Computed values

formula  symmetry  method  remark  result
Ca2AgGaSe4  I-42m  DFT-PBEsol  -  max. Γ phonon freq. (computed cell) 227.8 cm⁻¹
CdS2Sn2Te  Cmcm  PET-OMat-S (machine-learned potential)  -  max. Γ phonon freq. (computed cell) 246.7 cm⁻¹
BiCsI6InRb  F-43m  DFT-PBEsol  -  max. Γ phonon freq. (computed cell) 113.5 cm⁻¹; hole conductivity effective mass (directional harmonic mean) 0.050 m_e
Tl2MnBr2Cl4  I4/mmm  PET-OMat-S (machine-learned potential)  -  max. Γ phonon freq. (computed cell) 332.1 cm⁻¹; ΔE_mix vs. Fm-3m Tl2MnBr6 and Fm-3m Tl2MnCl6 -0.577 meV/atom
Ru2Ni3AlSi4  Cmmm  MACE-MPA-0 (machine-learned potential)  -  max. Γ phonon freq. (computed cell) 336.4 cm⁻¹
CaMgO10V4  Amm2  CHGNet 0.3.0 (machine-learned potential)  -  max. Γ phonon freq. (computed cell) 910.1 cm⁻¹
U4PdPt3Au16  P-43m  SevenNet-0 (machine-learned potential)  -  max. Γ phonon freq. (computed cell) 228.2 cm⁻¹
Co5Si3  Cmmm  DFT (LDA)  doubtful  max. Γ phonon freq. (computed cell) 484.9 cm⁻¹
Ti3VMo4Pd4  I4mm  SevenNet-0 (machine-learned potential)  -  max. Γ phonon freq. (computed cell) 224.7 cm⁻¹; ΔE_mix vs. P4/nmm VMoPd and P4/nmm TiMoPd -2.061 meV/atom
Y2Ta3NbGe4  C222  PET-OMAD-S (machine-learned potential)  -  max. Γ phonon freq. (computed cell) 292.1 cm⁻¹; ΔE_mix vs. I4/mmm YTa2Ge2 and I4/mmm YNb2Ge2 -0.729 meV/atom
Pb5STe2Se2  Imm2  SevenNet-l3i5 (machine-learned potential)  -  max. Γ phonon freq. (computed cell) 167.1 cm⁻¹
GeIr4Pb3  Pmm2  PET-OMAD-S (machine-learned potential)  -  max. Γ phonon freq. (computed cell) 203.8 cm⁻¹
ordered KAuSe1.75S0.25  Imm2  MACE-MPA-0 (machine-learned potential)  -  max. Γ phonon freq. (computed cell) 285.2 cm⁻¹; ΔE_mix vs. P4/mbm KAuSe2 and P4/mbm KAuS2 0.057 meV/atom
Zr2TiSiO8  Pm  rigid-ion Morse (force field)  doubtful: it relaxed to a cell whose proportions differ from the given one's by over 8%  max. Γ phonon freq. (computed cell) 955.7 cm⁻¹
Ir2NbTa4W3  Amm2  MACE-MPA-0 (machine-learned potential)  -  max. Γ phonon freq. (computed cell) 208.3 cm⁻¹
Co2Ga3Ti  Cmcm  DFT-PBEsol  -  max. Γ phonon freq. (computed cell) 334.4 cm⁻¹
Pb4Cd3TeS2Se4  Cm  SevenNet-l3i5 (machine-learned potential)  -  max. Γ phonon freq. (computed cell) 202.1 cm⁻¹
O6Pb2RuTi  Pm  SevenNet-0+D3(BJ) (machine-learned potential)  -  max. Γ phonon freq. (computed cell) 614.0 cm⁻¹
Nb5CrW4  Cm  MACE-MPA-0 (machine-learned potential)  -  max. Γ phonon freq. (computed cell) 250.8 cm⁻¹; ΔE_mix vs. C2/m Cr3W2 and C2/m Nb3W2 1.672 meV/atom
Ge5N8Zr  I-4  DFT-PBEsol  -  max. Γ phonon freq. (computed cell) 846.2 cm⁻¹
CGeHf6Si2Ta2  C2  PET-MAD-S 1.6 (machine-learned potential)  -  max. Γ phonon freq. (computed cell) 369.5 cm⁻¹; ΔE_mix vs. Aem2 Hf3TaSiGe and Aem2 Hf3TaSiC 57.32 meV/atom
Ni4Cu2Ag2InSn3  Imm2  MACE-MPA-0 (machine-learned potential)  -  max. Γ phonon freq. (computed cell) 232.9 cm⁻¹; ΔE_mix vs. Amm2 Ni2CuAgIn2 and Amm2 Ni2CuAgSn2 -5.494 meV/atom
ordered NaMo0.5W0.5In2F6  I4/mmm  PET-OMat-S (machine-learned potential)  -  max. Γ phonon freq. (computed cell) 533.0 cm⁻¹
ScPt4Au  F-43m  DFT-PBEsol  -  max. Γ phonon freq. (computed cell) 281.5 cm⁻¹; Poisson's ratio (Voigt–Reuss–Hill average) 0.327; isotropic aggregate V_P 4.370 km s⁻¹; polycrystalline shear wave velocity 2.217 km s⁻¹; Debye temperature from elastic constants 289.1 K
Ru3Ga  P63/mmc  DFT-PBEsol  -  max. Γ phonon freq. (computed cell) 255.3 cm⁻¹
ordered LaTe0.75S1.25  P2  PET-OMAD-S (machine-learned potential)  -  max. Γ phonon freq. (computed cell) 247.1 cm⁻¹
ordered Fe2GaSn0.5Ge0.5  I4/mmm  MACE-MPA-0 (machine-learned potential)  doubtful: it relaxed to a cell whose proportions differ from the given one's by over 8%  max. Γ phonon freq. (computed cell) 254.0 cm⁻¹; ΔE_mix vs. P4/mmm Fe4Ga3Ge and P4/mmm Fe4Sn3Ge 8.965 meV/atom
Sr3IrO6  C2/m  MACE-MPA-0 (machine-learned potential)  -  max. Γ phonon freq. (computed cell) 681.4 cm⁻¹
ordered Rb2Al1.5In1.5  Imm2  MACE-MPA-0 (machine-learned potential)  -  max. Γ phonon freq. (computed cell) 238.4 cm⁻¹
ordered Ba0.5Ca0.5PbSn2O6  P4/mmm  SevenNet-0 (machine-learned potential)  -  max. Γ phonon freq. (computed cell) 779.9 cm⁻¹
F6LiNaTe  P312  SevenNet-l3i5 (machine-learned potential)  -  max. Γ phonon freq. (computed cell) 479.3 cm⁻¹
Hf2Mg3Ni3Zr  Amm2  SevenNet-0 (machine-learned potential)  -  max. Γ phonon freq. (computed cell) 277.7 cm⁻¹; ΔE_mix vs. P-62m MgZrNi and P-62m MgHfNi -0.919 meV/atom